Computed values

- ordered PdSn0.5Si0.5 (space group P21/m): r2SCAN second-order elastic constant C46 8.7 GPa
- CaLaAuZn (space group F-43m): r2SCAN second-order elastic constant C11 84.4 GPa, second-order elastic constant C12 42.2 GPa, second-order elastic constant C44 24.4 GPa